Calculated properties

compound & space group & functional & E$_{form}$ [eV atom⁻¹] \\
\hline
WOsGe & F$\bar{4}$3m & r²SCAN & 0.01 \\